| Crystal | System | Functional | Remark | Shortest distance from the molecule's Mn to the surface's O [Å] | Shortest distance from the molecule's N to the surface's H [Å] | Elongation of the molecule's most stretched Mn-N bond on adsorption [%] | Net Bader charge of the adsorbed molecule [e] |
|---|---|---|---|---|---|---|---|
| a-SiO2 with an OH site density of 4.1 sites/nm² | bis(N,N'-diisopropylacetamidinato)manganese adsorbed, 1.45 nm² surface unit cell | r²SCAN+rVV10 | one patch of a glass that a learned potential made; the slab has a lower form | 2.21 | 1.55 | 10 | 0.22 |